Computed values

r2SCAN gives Cu3Mn2Sc4C3 (C2/c) a principal EFG component Vzz at the Mn site of 4.08 ×10²¹ V/m², a ηQ(Mn) of 0.47, a Mn quadrupolar coupling magnitude of 32.6 MHz and a frequency of the uppermost Mn NQR line of 9.40 MHz.
r2SCAN gives BiCaO3 (P21/c) a principal EFG component Vzz at the Ca site of -3.43 ×10²¹ V/m², a ηQ(Ca) of 0.67, a Ca quadrupolar coupling magnitude of 3.38 MHz and a frequency of the uppermost Ca NQR line of 0.690 MHz.
r2SCAN predicts that AlGa2 (Cmmm) has a principal EFG component Vzz at the Al site of -0.10 ×10²¹ V/m², a ηQ(Al) of 0.68, an Al quadrupolar coupling magnitude of 0.341 MHz and a frequency of the uppermost Al NQR line of 0.095 MHz.
r2SCAN gives AgGeTeO6 (C2/c) a principal EFG component Vzz at the Ag site of -13.6 ×10²¹ V/m², a ηQ(Ag) of 0.23, a principal EFG component Vzz at the Ge site of 4.20 ×10²¹ V/m², a ηQ(Ge) of 0.25, a Ge quadrupolar coupling magnitude of 19.9 MHz and a frequency of the uppermost Ge NQR line of 3.30 MHz.
r2SCAN gives ZnSr2SbO6 (R-3) a principal EFG component Vzz at the Sr site of 2.38 ×10²¹ V/m², a ηQ(Sr) of 0.01, a Sr quadrupolar coupling magnitude of 17.5 MHz, a frequency of the uppermost Sr NQR line of 2.92 MHz, a principal EFG component Vzz at the Zn site of 0.25 ×10²¹ V/m² and a ηQ(Zn) of 0.01.
r2SCAN gives PtAu(SO4)2 (C2/m) a principal EFG component Vzz at the S site of -1.45 ×10²¹ V/m², a ηQ(S) of 0.87, a S quadrupolar coupling magnitude of 2.43 MHz and a frequency of the uppermost S NQR line of 1.36 MHz.
r2SCAN gives Hf2NbSn (P4/mmm) a principal EFG component Vzz at the Hf site of -2.26 ×10²¹ V/m², a ηQ(Hf) of 0.00, a Hf quadrupolar coupling magnitude of 184 MHz, a frequency of the uppermost Hf NQR line of 39.4 MHz, a principal EFG component Vzz at the Nb site of 11.0 ×10²¹ V/m² and a ηQ(Nb) of 0.00.
r2SCAN gives MoNb2Ta2Ti4 (P-1) a principal EFG component Vzz at the Ta site of 3.17 ×10²¹ V/m², a ηQ(Ta) of 0.99, a Ta quadrupolar coupling magnitude of 243 MHz, a frequency of the uppermost Ta NQR line of 46.5 MHz, a principal EFG component Vzz at the Nb site of -3.03 ×10²¹ V/m² and a ηQ(Nb) of 0.24.
r2SCAN gives Al3NiTi3Si2 (P-62m) a principal EFG component Vzz at the Ti site of 0.13 ×10²¹ V/m², a ηQ(Ti) of 0.69, a Ti quadrupolar coupling magnitude of 0.792 MHz, a frequency of the uppermost Ti NQR line of 0.161 MHz, a principal EFG component Vzz at the Ni site of -1.70 ×10²¹ V/m² and a ηQ(Ni) of 0.00.
r2SCAN+rVV10 gives C24H26N4O6S2 (P-1) a principal EFG component Vzz at the S site of -1.48 ×10²¹ V/m², a ηQ(S) of 0.97, a S quadrupolar coupling magnitude of 2.48 MHz and a frequency of the uppermost S NQR line of 1.42 MHz.
r2SCAN predicts that PtY6P2Se3 (C2/m) has a principal EFG component Vzz at the P site of 0.52 ×10²¹ V/m² and a ηQ(P) of 0.14.
r2SCAN gives RhNi3Ca2As4 (P-4m2) a principal EFG component Vzz at the Ca site of -0.27 ×10²¹ V/m², a ηQ(Ca) of 0.59, a Ca quadrupolar coupling magnitude of 0.264 MHz, a frequency of the uppermost Ca NQR line of 0.054 MHz, a principal EFG component Vzz at the Rh site of -3.57 ×10²¹ V/m² and a ηQ(Rh) of 0.00.
r2SCAN gives Ga7NiBa2 (P-4m2) a principal EFG component Vzz at the Ba site of -2.35 ×10²¹ V/m², a ηQ(Ba) of 0.83, a Ba quadrupolar coupling magnitude of 13.4 MHz and a frequency of the uppermost Ba NQR line of 7.44 MHz.
r2SCAN+rVV10 gives Rb2PdBr2Cl2 (Cmmm) a principal EFG component Vzz at the Rb site of 1.63 ×10²¹ V/m², a ηQ(Rb) of 0.78, a Rb quadrupolar coupling magnitude of 5.28 MHz, a frequency of the uppermost Rb NQR line of 2.89 MHz, a principal EFG component Vzz at the Br site of 37.8 ×10²¹ V/m² and a ηQ(Br) of 0.12.
r2SCAN gives Zn2Ag5Mg5 (R-3m) a principal EFG component Vzz at the Zn site of -2.22 ×10²¹ V/m², a ηQ(Zn) of 0.00, a Zn quadrupolar coupling magnitude of 6.56 MHz and a frequency of the uppermost Zn NQR line of 1.97 MHz.
r2SCAN predicts that CoEr2Si2 (C2/m) has a principal EFG component Vzz at the Co site of 5.18 ×10²¹ V/m², a ηQ(Co) of 0.80, a Co quadrupolar coupling magnitude of 52.6 MHz and a frequency of the uppermost Co NQR line of 10.5 MHz.
r2SCAN predicts that BiAu7Sr2 (P-4m2) has a principal EFG component Vzz at the Sr site of 4.11 ×10²¹ V/m², a ηQ(Sr) of 0.01, a Sr quadrupolar coupling magnitude of 30.3 MHz, a frequency of the uppermost Sr NQR line of 5.06 MHz, a principal EFG component Vzz at the Bi site of -36.0 ×10²¹ V/m² and a ηQ(Bi) of 0.00.
r2SCAN predicts that Y3Zn3Ge (Imm2) has a principal EFG component Vzz at the Ge site of -4.43 ×10²¹ V/m², a ηQ(Ge) of 0.25, a Ge quadrupolar coupling magnitude of 21.0 MHz and a frequency of the uppermost Ge NQR line of 3.48 MHz.
r2SCAN+rVV10 gives CaKRbCl4 (I4mm) a principal EFG component Vzz at the Rb site of -2.71 ×10²¹ V/m², a ηQ(Rb) of 0.00, a Rb quadrupolar coupling magnitude of 8.74 MHz, a frequency of the uppermost Rb NQR line of 4.37 MHz, a principal EFG component Vzz at the K site of -1.06 ×10²¹ V/m² and a ηQ(K) of 0.00.
r2SCAN predicts that Sc5Te (P4/mmm) has a principal EFG component Vzz at the Te site of 15.2 ×10²¹ V/m² and a ηQ(Te) of 0.05.
r2SCAN predicts that SrSiH (R-3m) has a principal EFG component Vzz at the Sr site of 0.96 ×10²¹ V/m², a ηQ(Sr) of 0.00, a Sr quadrupolar coupling magnitude of 7.09 MHz, a frequency of the uppermost Sr NQR line of 1.18 MHz, a principal EFG component Vzz at the Si site of -2.98 ×10²¹ V/m² and a ηQ(Si) of 0.00.
r2SCAN gives Sc4Ru2ZnGa (R-3m) a principal EFG component Vzz at the Ru site of -0.06 ×10²¹ V/m², a ηQ(Ru) of 0.00, a Ru quadrupolar coupling magnitude of 0.633 MHz, a frequency of the uppermost Ru NQR line of 0.190 MHz, a principal EFG component Vzz at the Zn site of 0.01 ×10²¹ V/m² and a principal EFG component Vzz at the Ga site of -0.03 ×10²¹ V/m².
r2SCAN+rVV10 gives C14H20Cl2N2Na2O7S2 (C2) a principal EFG component Vzz at the Cl site of 45.0 ×10²¹ V/m², a ηQ(Cl) of 0.04, a Cl quadrupolar coupling magnitude of 88.9 MHz and a frequency of the uppermost Cl NQR line of 44.4 MHz.
r2SCAN gives PdNi4Sc5 (P4/mmm) a principal EFG component Vzz at the Pd site of -0.81 ×10²¹ V/m², a ηQ(Pd) of 0.00, a Pd quadrupolar coupling magnitude of 12.9 MHz and a frequency of the uppermost Pd NQR line of 3.87 MHz.